Compound & Space group & Case & Functional & Result \\
\hline
ordered Pd$_{2}$In$_{0.5}$Ga$_{0.5}$Al$_{2}$ & C2/m, no. 12 & -2% [001] uniaxial strain & optB86b-vdW & DOS within ~0.2 eV of E$_{F}$ 0.258 states/eV per atom \\
Ca2VI6 & P-31m & - & vdW-DF2 & net magnetic moment μ 0.33 μB/atom \\
Mg2ZnCd3Se4Te2 & Cm & - & PBEsol & atomic volume 28.6 Å^3/atom \\
WC-type NbN & - & -2% [11-20] uniaxial strain & r2SCAN & softest optical mode frequency at q = 0 (negative if unstable) 525.9 cm⁻¹ \\